Task: estimate the r2SCAN meta-GGA result for Li2Tl (Cmcm, #63).
Answer: net magnetization 0.00 μB/atom

Task: estimate the DFT (PBE) result for La3Al (Cmcm, #63).
Answer: enthalpy of formation -0.16 eV atom⁻¹